Simulation summary

formula  symmetry  method  remark  formation energy [eV atom⁻¹]  observed
Ra$_2$Ba$_3$SrSe$_6$  Cm, #8  DFT (PBEsol)  doubtful: it relaxed to a cell whose proportions differ from the given one's by over 8%  -2.01  -
Pb$_2$ZrNbO$_6$  R3m, #160  SOGGA  -  -2.25  -
Sr2Ag2SeTeF2  P4mm  optB88-vdW  doubtful: it includes the strain energy of another functional's geometry  -2.12  -
MgPb$_3$Sn$_2$Se$_6$  P3m1, #156  PET-OMAD-S (machine-learned potential)  -  -0.61  -
Li2AlO2F  P-3m1  LAK  -  -3.11  -
TiCo$_4$Pt  F$\bar{4}$3m, #216  SevenNet-l3i5 (machine-learned potential)  -  -0.30  -
Ba$_4$Au  Pm$\bar{3}$m, #221  vdW-DF-C09  -  -0.09  -
Nb$_4$MoAl  P4/mmm, #123  PET-MAD-S 1.6 (machine-learned potential)  -  -0.10  -
Cu$_2$ZnI$_2$Cl$_2$  Cmm2, #35  DFT-LDA  -  -0.72  -
Nb$_3$Mo$_3$Al$_2$  R32, #155  DFT (PBEsol)  -  -0.23  -
HgS  P4$_2$/mnm, #136  mBEEF  -  -0.14  HgS (α (cinnabar), P3121): formation enthalpy = -58.2 kJ/mol, or -0.302 eV/atom (298 K)
Hf2ZrCN2  P3m1  r2SCAN+SOC  -  -1.68  -
Sc$_2$AuCu  Fm$\bar{3}$m, #225  DFT (PBEsol)  -  -0.55  -
Zr$_2$ZnN  Cmcm, #63  HSE06 hybrid DFT  -  -1.11  -
B$_2$Ga$_2$Al$_3$As$_7$  R3m, #160  optB88-vdW  doubtful: it includes the strain energy of another functional's geometry  -0.18  -
In$_3$GaN$_3$Sb  R3m, #160  r2SCAN-L  doubtful: it includes the strain energy of another functional's geometry  0.01  -
Pt6AuMn  Fm-3m  AM05  not the ground state; doubtful: it includes the strain energy of another functional's geometry  -0.07  -
zinc-blende AlAs  F-43m  vdW-DF3-opt1  -  -0.51  formation enthalpy = -27.8 kcal/mol (298 K)
Sn3BiSbSe6  P312  LDA+SOC  doubtful: it includes the strain energy of another functional's geometry  -0.28  -
Lu2ScCo3C6  C2  MACE-MPA-0 (machine-learned potential)  -  -0.41  -
HfPtPdAg  I$\bar{4}$m2, #119  AM05  -  -0.71  -
Ag$_2$HgSnSe$_4$  I$\bar{4}$2m, #121  r2SCAN meta-GGA  -  -0.29  -
VRh  Pm$\bar{3}$m, #221  HSE06 hybrid DFT  -  -0.50  -
Ba$_3$PtN  Pm$\bar{3}$m, #221  vdW-DF-cx  doubtful: it includes the strain energy of another functional's geometry  -0.46  -